Formula & Space group & Method & Result \\
\hline
TmCuGe & P63/mmc, no. 194 & r²SCAN & interband part of Im ε(ω) at a photon energy of 3 eV 8.0; interband part of Im ε(ω) at a photon energy of 5 eV 11 \\
LiPb2SbS4 & Imma, no. 74 & r²SCAN & formation enthalpy -0.67 eV/atom \\
ZrRhCu2 & I4/mmm, no. 139 & r²SCAN & cell volume per atom 14.4 Å^3/atom \\
Tl2BaThS4 & P2/m, no. 10 & r²SCAN+rVV10 & m_e* 1.10 m_0 \\
HgAuUTe3 & Cmcm & r²SCAN+rVV10 & net magnetic moment μ 0.34 μ_B/atom \\
Ba3Gd2IrO9 & P-3m1 & r²SCAN & V_zz at the Gd nucleus -0.42 ×10²¹ V/m²; η_Q(Gd) 0.00; magnitude of C_Q(Gd) 12.8 MHz; max. NQR freq. (Gd) 6.42 MHz \\
Sr2Ir2InSn3 & Cm, no. 8 & r²SCAN & N(E_F) 0.44 per eV per atom \\
V2CrRu3 & Cmmm, no. 65 & r²SCAN & wavelength of the reflectance dip 660 nm; dip reflectivity R_dip 60 % \\
ScMgPd4In2 & R-3m, no. 166 & r²SCAN & V_zz at the Sc nucleus 0.11 ×10²¹ V/m²; η_Q(Sc) 0.00; magnitude of C_Q(Sc) 0.610 MHz; max. NQR freq. (Sc) 0.131 MHz; V_zz at the Mg nucleus -0.19 ×10²¹ V/m²; η_Q(Mg) 0.00 \\
TaW2Mo & Imm2, no. 44 & r²SCAN & maximum ρλ over the transport axes 11.7 ×10⁻¹⁶ Ω m² \\
NaTlF4 & P3121 & r²SCAN & m* of holes parallel to the (001) plane 12 m_0; m_h* (∥ c) 6.1 m_0 \\
U2AmO6 & P2, no. 3 & HSE & maximum absolute local magnetic moment on Am (atomic-sphere integration) 5.50 μ_B; maximum absolute local magnetic moment on U (atomic-sphere integration) 1.63 μ_B \\